Calculated properties

When Nb2Pt3Se8 [Pbam] is calculated with HSE06, the calculated direct gap E_g^dir is 1.10 eV, the calculated E_gap with SO coupling is 1.00 eV, the ρ_calc is 7.67 g/cm3 and the E_compound − E_competing phases is -64 meV atom⁻¹.

When germanium dichloride [#14] is calculated with optB86b-vdW, the calculated direct gap E_g^dir is 2.75 eV.

We ran HSE06 on CH₃NH₃SnCl₃ [#6] and found that its calculated direct gap E_g^dir is 2.78 eV.

We ran HSE06 on Sn₂BeF₆ [#5] and found that its calculated direct gap E_g^dir is 4.77 eV.